α-cristobalite SiO2 (101) slab, Si-CH3 coverage 4.9 nm⁻², etch step (*O)3Si(CH3) + HF(g) + NH3(g) → (*O)2SiF(CH3) + *OH + NH3(g) (HF breaking the Si-O back bond, with NH3 as the proton's relay), computational cell spanning 1.63 nm² in the surface plane by HSE06-D3(BJ)//r2SCAN+rVV10 with a CCSD(T) cluster correction (remark: r2SCAN+rVV10 missed its lab check on barriers; the saddle may be that of another motion) => activation energy from the adsorbed state 1.24 eV, relative TS energy (separated reactants = 0) 0.39 eV, E(TS) − E(adsorbed products) 0.39 eV, max(E_later − E_earlier) over all pairs of states on the reaction pathway, desorption included 1.24 eV
pristine (-111) facet of m-HfO2, one impact of a neutral 25 eV Ar atom, 75° from the surface normal, b = 1.67 Å from Hf (0.9 Å below top) and b = 1.94 Å from O (0.4 Å below top), T_slab = 0 K by r2SCAN molecular dynamics (remark: the total energy wasn't well conserved; one trajectory, not a mean) => energy of the most energetic O recoil in the target 0.37 eV, energy of the most energetic Hf recoil in the target 0.38 eV